{"formula": "CaTl2Po4", "sg": "I4/mmm, No. 139", "xc": "HSE06 hybrid DFT", "remark": "doubtful: it includes the strain energy of another functional's geometry", "formation enthalpy [eV/atom]": -0.5}
{"formula": "CuMn2GeO6", "sg": "R3", "xc": "DFT (PBEsol)", "formation enthalpy [eV/atom]": -1.5}
{"formula": "CrMo2SiN2", "sg": "P4mm, No. 99", "xc": "r2SCAN meta-GGA", "formation enthalpy [eV/atom]": -0.2}
{"formula": "Ta2TiBi", "sg": "Cmcm, No. 63", "xc": "PET-MAD-S 1.6 (machine-learned potential)", "formation enthalpy [eV/atom]": -0.1}